Simulation summary

TiZr2TaN4 (Cmmm, no. 65) was studied in hybrid DFT (HSE06), where its energy of formation equals -1.57 eV/atom.